Computed values

We ran DFT-r2SCAN on the (010) surface plane of Ba5Ca in #38 (film thickness 8.5 Å) and found that its mean nearest-neighbour distance is 4.295 Å, its height difference between the highest and lowest nuclei in the film is 7.283 Å and its shortest nearest-neighbor distance is 4.167 Å.

We ran DFT-PBEsol on the (10-10) surface plane of AlLa3Pd6Zn2 in #164 (film thickness 4.9 Å) and found that its WF is 4.1 eV.